Calculated properties

Q: What does RPBE//rev-vdW-DF2 give for the reaction Ru(EtCp)(dmpd)* → Ru(CH3C(CH)CHC(CH2)CH3)(EtCp)* + H* on Ru(0001) precovered with 0.6 (EtCp) per nm² (1.59 nm² cell, dmpd: 2,4-dimethylpentadienyl) (remark: any barrier to entering the layer is left out)?
A: The transition-state level on the energy profile, with the gas-phase reactant as zero is 1.98 eV.

Task: estimate the rev-vdW-DF2 result for dissociation of adsorbed Si2H6 into 2 adsorbed SiH3 on Mo(110) at a F precoverage of 10.7 nm⁻² (in-plane cell area 1.12 nm²) (remark: this method missed its lab check on clean surfaces' barriers; the layer has a lower arrangement that the search missed; any barrier to entering the layer is left out; only an estimate, as no saddle converged; further bonds break past the saddle).
Answer: transition-state level on the energy profile, with the gas-phase reactant as zero -0.37 eV

Q: What does rev-vdW-DF2 give for CH3CHCH2(ads) → CH2CHCH2(ads) + H(ads) on Rh(111) at a CO precoverage of 9.9 nm⁻² (in-plane cell area 1.01 nm²) (remark: this method missed its lab check on clean surfaces' barriers; any barrier to entering the layer is left out)?
A: The transition-state level on the energy profile, with the gas-phase reactant as zero is -0.14 eV.

Task: estimate the optB88-vdW//rev-vdW-DF2 result for the reaction HCl* → Cl* + H* on Si-terminated tetragonal MoSi2(112) precovered with 3.2 CH per nm² (in-plane cell area 1.24 nm²) (remark: the same calculation in rev-vdW-DF2 missed its lab check on clean surfaces' barriers; any barrier to entering the layer is left out).
Answer: transition-state level on the energy profile, with the gas-phase reactant as zero -0.30 eV

Task: estimate the optB88-vdW//rev-vdW-DF2 result for the loss of one H atom from adsorbed CH3CH2OH to the Ir(111) surface, leaving CH3CH2O* and H*, at a fluorine precoverage of 11.6 atoms per nm² (in-plane cell area 1.03 nm²) (remark: the same calculation in rev-vdW-DF2 missed its lab check on clean surfaces' barriers; any barrier to entering the layer is left out).
Answer: transition-state level on the energy profile, with the gas-phase reactant as zero -0.61 eV